First-principles data

formula & space group & system & method & remark & result \\
\hline
CrVO4-type indium vanadate & - & Sn_In defect, 25% Sn substitution & DFT-PBE & doubtful & net spin magnetic moment per cell 0.206 μB; largest local spin magnetic moment μ_spin 0.053 μB \\
monoclinic InAl5N6 & Cm & V_Al⁰ defect (site 3 of 5), supercell size: 24 atoms & DFT-PBE & doubtful & net spin magnetic moment per cell 3 μB \\
MnSe & R-3m & neutral Mn vacancy, 28-atom cell & DFT-PBE & doubtful: the moment doesn't fit the electron count, so bands are partly filled on this k-mesh & net spin magnetic moment per cell 3.803 μB; largest local spin magnetic moment μ_spin 4.144 μB \\
rhombohedral Ba2BiTaO6 & - & V_Ta⁰ defect, supercell size: 40 atoms & HSE03 & doubtful & net spin magnetic moment per cell 1 μB \\
trigonal ordered Ga0.5Al0.5P0.5Sb0.5 & P3m1 & Cd_Al defect, 11.1% Cd substitution & DFT (LDA) & doubtful & net spin magnetic moment per cell 0.000 μB; largest local spin magnetic moment μ_spin 0.000 μB \\
scheelite-type lead(II) molybdate & - & Nb_Mo defect, 1 out of 4 & AM05 & doubtful & net spin magnetic moment per cell 0.001 μB; largest local spin magnetic moment μ_spin 0.000 μB \\
Al5Ga3Te4Se4 & - & neutral Ga-on-Se antisite (site 1 of 3) in a sheet, 32-atom cell & DFT-PBEsol & doubtful & net spin magnetic moment per cell 0.333 μB; largest local spin magnetic moment μ_spin 0.032 μB \\
orthorhombic ordered Hf0.75Zr0.25O2 & Pmm2 & N_O defect (site 6 of 6), 1 out of 16 & DFT-PBEsol & - & net spin magnetic moment per cell 1 μB; largest local spin magnetic moment μ_spin 0.529 μB \\
monoclinic Ge2BiSbTe5 & Cm & F_i⁰ defect, supercell size: 36 atoms & DFT-PBEsol & - & net spin magnetic moment per cell 0.933 μB; largest local spin magnetic moment μ_spin 0.110 μB \\
trigonal ZrSiC2 & P3m1 & vanadium atom occupying a zirconium lattice site (site 3 of 3), 16.7% V substitution & DFT-PBEsol & doubtful: the moment doesn't fit the electron count, so bands are partly filled on this k-mesh & net spin magnetic moment per cell 0.755 μB; largest local spin magnetic moment μ_spin 0.460 μB \\
monoclinic TaNbO5 & P21/m & Mo_Ta defect, 1 out of 4 & DFT-PBEsol & doubtful & net spin magnetic moment per cell 0.112 μB; largest local spin magnetic moment μ_spin 0.079 μB \\
monoclinic CdMnTi2O6 & Pc & Ti_Cd⁰ defect, supercell size: 40 atoms & DFT-PBEsol & not the ground state; doubtful: the moment doesn't fit the electron count, so bands are partly filled on this k-mesh & net spin magnetic moment per cell 20.99 μB; largest local spin magnetic moment μ_spin 3.992 μB \\
trigonal ordered Cd0.5Zn0.5O & P3m1 & V_Zn⁰ defect (site 1 of 2), supercell size: 32 atoms & DFT-HSE06 & - & net spin magnetic moment per cell 2 μB; largest local spin magnetic moment μ_spin 0.433 μB \\
hexagonal Na6MgO4 & P63mc & Cl_O defect (6-fold site), 1 out of 16 & DFT-HSE06 & doubtful & net spin magnetic moment per cell 0.500 μB; largest local spin magnetic moment μ_spin 0.010 μB \\
ScInGa2O6 & P-3m1 & Cd substituting for Ga, 1 in 6 & DFT-PBE & - & net spin magnetic moment per cell 1 μB; largest local spin magnetic moment μ_spin 0.219 μB \\
WSSe & P3m1 & Sb substituting for Se (site 2 of 4), 1 in 12 & DFT-PBEsol & doubtful: the moment doesn't fit the electron count, so bands are partly filled on this k-mesh & net spin magnetic moment per cell 0.870 μB; largest local spin magnetic moment μ_spin 0.242 μB \\
Hf2ZrSSe5 & P3m1 & Nb substituting for Hf (site 1 of 2), 1 in 14 & PBE+D3(BJ) & - & net spin magnetic moment per cell 1 μB; largest local spin magnetic moment μ_spin 0.339 μB \\
rhombohedral InGaZnO4 (IGZO) & R3m & Cd_Ga defect, 1 out of 4 & DFT-PBE & - & net spin magnetic moment per cell 0.987 μB; largest local spin magnetic moment μ_spin 0.204 μB \\
trigonal Y2H6P3F3 & P321 & P_i⁰ defect, supercell size: 42 atoms & DFT-r2SCAN & - & net spin magnetic moment per cell 1 μB; largest local spin magnetic moment μ_spin 0.060 μB \\
hexagonal ordered Sr3Al0.5Ga0.5N3 & P-6 & V_N⁰ defect (next to 1 Ga), supercell size: 28 atoms & PBE0 & doubtful & net spin magnetic moment per cell 0.000 μB; largest local spin magnetic moment μ_spin 0.000 μB \\
3R-cuprous aluminate & - & Au_Al defect, 1 out of 7 & DFT-PBEsol & - & net spin magnetic moment per cell 2 μB; largest local spin magnetic moment μ_spin 0.759 μB \\
rhombohedral Mn2TiSnO6 & R3 & In_Ti defect, 1 out of 4 & DFT-r2SCAN & - & net spin magnetic moment per cell 1 μB; largest local spin magnetic moment μ_spin 4.157 μB \\
tetragonal SbOBr (antimony oxybromide) & P4/nmm & V_Br⁰ defect, supercell size: 24 atoms & PBE+D3(BJ) & doubtful: the moment doesn't fit the electron count, so bands are partly filled on this k-mesh & net spin magnetic moment per cell 0.626 μB; largest local spin magnetic moment μ_spin 0.037 μB \\
cubic AlN (aluminum nitride) & F-43m & Cd_Al defect, 1 out of 27 & LDA+U & - & net spin magnetic moment per cell 0.997 μB; largest local spin magnetic moment μ_spin 0.113 μB \\
B2 CoFe & - & V_Fe⁰ defect, supercell size: 32 atoms & PW91 & - & net spin magnetic moment per cell 68.09 μB; largest local spin magnetic moment μ_spin 2.714 μB \\
triclinic ordered YGaAl0.5In0.5N3 & P1 & V_N⁰ defect (site 4 of 6), supercell size: 36 atoms & DFT-PBE & - & net spin magnetic moment per cell 1 μB; largest local spin magnetic moment μ_spin 0.070 μB \\
rhombohedral ordered Ge1.5Si1.5N4 & R3 & V_Ge⁰ defect, supercell size: 28 atoms & DFT (LDA) & - & net spin magnetic moment per cell 4 μB; largest local spin magnetic moment μ_spin 0.701 μB \\
monoclinic ordered Mg2Hf0.5Ti0.5O4 & C2/m & Ti_Mg⁰ defect (4-fold site), supercell size: 28 atoms & r2SCAN+D3(BJ)-ATM & - & net spin magnetic moment per cell 0.067 μB; largest local spin magnetic moment μ_spin 0.586 μB \\
orthorhombic GeSi11 & Pmm2 & H_i⁰ defect, supercell size: 24 atoms & DFT-HSE06 & doubtful & net spin magnetic moment per cell 0.000 μB; largest local spin magnetic moment μ_spin 0.000 μB \\
trigonal ordered In0.5Ga0.5S0.5Se0.5 & P3m1 & V_In⁰ defect (next to 1 Ga and 3 S), supercell size: 32 atoms & PBE+D3(BJ) & doubtful & net spin magnetic moment per cell 0.223 μB; largest local spin magnetic moment μ_spin 0.051 μB \\
double perovskite Ba2ZnMoO6 & - & N_O defect, 1 out of 24 & DFT-PBE & doubtful & net spin magnetic moment per cell 1 μB \\
spinel cobalt chromite & - & V_Cr⁰ defect, supercell size: 28 atoms & DFT-PBEsol & - & net spin magnetic moment per cell 6 μB; largest local spin magnetic moment μ_spin 2.313 μB \\